First-principles data

* Ca15Sn(CN2)16 (space group R-3m): r2SCAN meta-GGA self-trapping energy of the hole polaron 1.18 eV, single-particle level of the hole polaron measured from the VBM 2.54 eV
* rhombohedral Bi7SbSi6O24 (space group R3, no. 146): r2SCAN meta-GGA self-trapping energy of the hole polaron 0.81 eV, single-particle level of the hole polaron measured from the VBM 1.86 eV
* triclinic tricalcium phosphate (space group P-1, no. 2): r2SCAN meta-GGA self-trapping energy of the hole polaron 1.19 eV, single-particle level of the hole polaron measured from the VBM 2.94 eV, depth of the small hole polaron state localised on oxygen 2.94 eV
* monoclinic TmCuO2 (space group P2/c, no. 13): r2SCAN meta-GGA (remark: no self-trapped carrier was found) self-trapping energy of the hole polaron 0.00 eV
* cubic sodium tungstate (space group Fd-3m, no. 227): r2SCAN meta-GGA self-trapping energy of the hole polaron 0.58 eV, single-particle level of the hole polaron measured from the VBM 1.48 eV
* triclinic Na12Ce7O19(O2) (space group P1, no. 1): r2SCAN meta-GGA self-trapping energy of the hole polaron 1.04 eV, single-particle level of the hole polaron measured from the VBM 2.21 eV
* triclinic NaGeSi12C12H9 (space group P1, no. 1): r²SCAN+rVV10 self-trapping energy of the hole polaron 0.63 eV, single-particle level of the hole polaron measured from the VBM 1.63 eV
* monoclinic SrCa2O3 (space group C2/m, no. 12): r2SCAN meta-GGA self-trapping energy of the hole polaron 0.31 eV, single-particle level of the hole polaron measured from the VBM 1.29 eV
* cubic silica (space group Im-3m, no. 229): r2SCAN meta-GGA self-trapping energy of the hole polaron 0.73 eV, single-particle level of the hole polaron measured from the VBM 2.03 eV
* K2C2O4 (space group Pbam): r²SCAN+rVV10 self-trapping energy of the hole polaron 1.19 eV, single-particle level of the hole polaron measured from the VBM 3.14 eV
* cubic perovskite potassium tantalate: r2SCAN meta-GGA self-trapping energy of the hole polaron 0.33 eV, single-particle level of the hole polaron measured from the VBM 1.26 eV
* tetragonal Mg2ZnO3 (space group I4/mmm, no. 139): r2SCAN meta-GGA self-trapping energy of the hole polaron 0.15 eV, single-particle level of the hole polaron measured from the VBM 1.42 eV